Computed values

With HSE06 hybrid DFT, we obtain for O-site Se in bixbyite indium sesquioxide (total magnetic moment 0 μB for q = +6 and 1 μB for q = +5) (remark: it has rearranged away from the named sites; one charge is never the lowest (negative U); an unsure charge correction; one vibration describes it poorly; such values missed their lab check) a S_HR in charge state +6, from the geometry of charge state +5 of 44, an effective phonon frequency ħΩ for charge state +6 in the +6/+5 configuration coordinate diagram of 55 meV and an effective phonon frequency ħΩ for charge state +5 in the +6/+5 configuration coordinate diagram of 30 meV.